Simulation summary

Calculations on Ba2AgGa3Al4 (P-4m2) with r2SCAN yield a volume of 22.8 Å3/atom.
Calculations on orthorhombic KCuHfSeS2 (#63) with r2SCAN shifted to the HSE06 gap yield a refractive index for 589 nm light polarised parallel to the a-axis of 2.84, a real part of the refractive index for E ∥ b at 589 nm of 2.51 and a refractive index n in the crystallographic c direction at λ = 589 nm of 3.21.
Calculations on orthorhombic SrSn2Se3 (#26) with HSE06 yield a theoretical band-gap energy of 0.69 eV.
With r2SCAN shifted to the HSE06 gap, we obtain for trigonal LiRaRhF6 (#149) a photon energy at which the direct absorption coefficient reaches 1 μm⁻¹ of 4.61 eV, a theoretical optical absorption onset relative to E_g of 0.03 eV, a photon energy at which the direct absorption coefficient reaches 10 μm⁻¹ of 7.69 eV, a coefficient of direct absorption for 589 nm light of 0.00 per μm and an ideal solar cell efficiency for a 0.5 μm thick absorber with direct absorption only of 0.0 %.
Calculations on Ce2ScB6C3 (P6/mmm) with r2SCAN yield a mean imaginary dielectric constant ε₂ due to interband transitions at wavelengths of 800 to 2500 nm of 24.
Calculations on C32H22Cl2N2O4Pd (P-1) with r2SCAN+rVV10 yield a Cl NQCC (absolute value) of 38.5 MHz and a highest zero-field quadrupole resonance frequency of the Cl nuclei of 19.3 MHz.
Calculations on monoclinic Ba2InSbO (#11) with r2SCAN+rVV10 yield an In–O nearest-neighbor distance of 2.16 angstrom, a Ba–O nearest-neighbor distance of 2.46 angstrom and an In–Sb nearest-neighbor distance of 3.01 angstrom.
With r2SCAN, we obtain for tetragonal Ti2Pt2InBi (#122) an average Ti Bader charge of 1.52 e, an average Pt Bader charge of -1.77 e, an average In Bader charge of 0.41 e and an average Bi Bader charge of 0.10 e.
Calculations on tetragonal SmAsO4 (samarium arsenate) (#141) with r2SCAN shifted to the HSE06 gap yield a refractive index at 589 nm (E ⊥ c) of 1.78 and a refractive index n in the crystallographic c direction at λ = 589 nm of 1.87.
With r2SCAN, we obtain for Fe2CoPt6 (Fmmm) a formation enthalpy of -0.29 eV atom⁻¹.
With r2SCAN, we obtain for rhombohedral K2Sn(BO3)2 (#166) an energy separation between the two highest valence bands of 0.28 eV.
With r2SCAN, we obtain for La3Ir2PtZn3 (P-62m) a spectral extent of optical hyperbolicity of 0.00 eV and a mean imaginary dielectric constant ε₂ due to interband transitions at wavelengths of 800 to 2500 nm of 44.